## 4H-silicon carbide (P6<sub>3</sub>mc), vanadium-on-silicon substitution paired with an interstitial fluorine atom, 4H polytype, charge +1, spin 1/2, on the quasi-cubic site of Si, about C1 symmetry, nucleus: C with 3 Si at 1.87 to 1.88 Å and 1 V at 1.91 Å, 1.91 Å from the atom with the most spin
r²SCAN on HSE06 geometries results
remark: in a test radical the isotropic part was over 25% off the all-electron value
¹³C isotropic hyperfine parameter a<sub>iso</sub>: -16.9 MHz
dipolar part of the ¹³C hyperfine interaction, (A∥ − A<sub>iso</sub>)/2: -1.78 MHz

## cubic diamond (carbon), Al<sub>C</sub>-Mg<sub>C</sub> associate, charge +1, spin 1, about C3v symmetry, nucleus: C with 4 C at 1.53 to 1.54 Å, 2.39 Å from the atom with the most spin, mean of 6 alike
PBEsol on HSE06 geometries results
¹³C isotropic hyperfine parameter a<sub>iso</sub>: 9.50 MHz
dipolar part of the ¹³C hyperfine interaction, (A∥ − A<sub>iso</sub>)/2: 2.25 MHz
site spin magnetisation (Voronoi-cell integration): 0.033 electrons